Calculated properties

Task: estimate the r²SCAN ΔSCF on r²SCAN+rVV10 geometries result for a surface Ni atom (bonded to 6 Al and 4 Ni, and to 2 C of the adsorbate; 0.1 Å above the adsorbate-free surface's top heavy atom; one of 2 alike) beside intact adsorbed CpH on clean (110) surface of NiAl (1.08 nm⁻² coverage) (remark: its lab check passed, but had no case like this).
Answer: Ni 2p3/2 core-level binding energy relative to EF (calibrated against one experimental peak) 853.03 eV, Ni 2p3/2 CLS relative to the substrate component 0.15 eV, initial-state Ni 2p3/2 chemical shift referenced to the substrate signal 0.26 eV and final-state component of the Ni 2p3/2 CLS (referenced to the substrate line) -0.11 eV

Q: What does RPBE ΔSCF on r²SCAN+rVV10 geometries give for a surface Ni atom (bonded to 4 Si, and to 2 C of the adsorbate; 0.2 Å above the adsorbate-free surface's top heavy atom) beside intact adsorbed acetylacetone (enol) on bare NiSi(010), in the setting Pnma, whose b is the shortest axis (coverage 0.89 per nm²) (remark: its lab check passed, but had no case like this; the thin slab distorts; the surface is metastable, as it has a lower form; its calibration, in a metal, may not carry over)?
A: The Ni 2p3/2 core-level binding energy relative to EF (calibrated against one experimental peak) is 852.99 eV.